Simulation summary

We ran GGA-PBEsol on gold on the zinc site (site 1 of 3) in EuZn11 [I41/amd] (1 out of 22) and found that its energy of substitution is -0.60 eV. When AgCo2Ru [P3m1] is calculated with SevenNet-0 (machine-learned potential), the average volume per atom is 13.5 A^3/atom. When sulfur on the fluorine site (next to 1 Al) in weberite (AlF7MgNa2) (1 out of 28) is calculated with r2SCAN+D3(BJ)-ATM (remark: doubtful: it includes the strain energy of another functional's geometry), the energy of substitution is 5.96 eV. When arsenic on the niobium site in A15 triniobium aluminide [Pm-3n] (1 out of 24) is calculated with r²SCAN, the D(E) averaged from about 0.4 eV below to about 0.4 eV above EF is 0.963 states/eV per atom. When Ca5Ag2Cd [Fmmm] is calculated with GGA-PBEsol, the D(E) averaged from about 0.4 eV below to about 0.4 eV above EF is 0.716 states/eV per atom. When the (100) surface of Sr2Ti2Bi2OF2 [I4/mmm] (6.1 Å film) is calculated with BEEF-vdW (remark: doubtful), the D(E) averaged from about 0.2 eV below to about 0.2 eV above EF is 0.481 states/eV per atom. When ordered Zn0.5Cd0.5N6 [P1] is calculated with r²SCAN (remark: doubtful: the cell and its end members may not have kept one structure), the alloy formation enthalpy from the C2 parent compounds ZnN6 and CdN6 is 6.272 meV per atom. We ran SCAN+rVV10 on a neutral yttrium monovacancy (14-fold site) in RuY8 [P-62m] (27-atom simulation cell) and found that its D(E) averaged from about 0.4 eV below to about 0.4 eV above EF is 1.251 states/eV per atom. When indium on the tungsten site (site 2 of 2) in gamma-tungsten trioxide (1 out of 8) is calculated with r²SCAN (remark: doubtful), the net spin magnetization integrated over the cell is 0.072 μB and the largest atomic spin magnetic moment is 0.016 μB. We ran r2SCAN+SOC on neutral indium on the gold site (site 2 of 2) in Au4In2Pd [Cmmm] (28-atom simulation cell) and found that its D(E) averaged from about 0.4 eV below to about 0.4 eV above EF is 0.360 states/eV per atom. We ran PET-OMat-S+D3(BJ) (machine-learned potential) on selenium on the antimony site (site 3 of 4) in ordered GaAs0.375Sb0.625 [Amm2] (1 out of 10) and found that its energy of substitution is -0.50 eV. When the (110) surface of Ti2Co [I4/mmm] (10.4 Å film) is calculated with r²SCAN (remark: doubtful: it includes the strain energy of another functional's geometry), the surface energy γ is 2.14 J m-2. We ran HSE06 on a neutral copper interstitial defect in CoCr4InSe8 [F-43m] (supercell size: 28 atoms, reference: pure elements) (remark: doubtful: it includes the strain energy of another functional's geometry) and found that its E_form is 1.54 eV. We ran HISS on the (010) surface of MgCd2SSe2 [Cmc21] (10.9 Å film) and found that its theoretical bandgap is 3.02 eV. We ran BEEF-vdW on Ni3Pt [P63/mmc] and found that its average volume per atom is 12.4 A^3/atom. We ran GGA-PBEsol on nitrogen on the oxygen site (site 4 of 6) in Ca2LaO6Ru [Pc] (1 out of 24) (remark: not the ground state) and found that its theoretical energy of the lowest unoccupied state relative to the highest occupied state is 0.093 eV.